- low-cristobalite SiO2(101) carrying 4.9 single (Q³) SiOH groups per 100 Å², reaction O-AlMeCl* + H2O2 → O-AlCl(OOH)* + CH4 (co-reactant's ligand exchange; following O-H* + AlMe2Cl → O-AlMeCl* + CH4; the grafted Al is bonded to one O and one OH of the surface), 1.63 nm² cell: RPBE//r2SCAN+rVV10 (remark: r2SCAN+rVV10 missed its lab check on barriers) activation energy E_a measured from the adsorbed state 0.98 eV, E_TS relative to the separated reactants 0.61 eV, reverse energy barrier from the product state before desorption 1.81 eV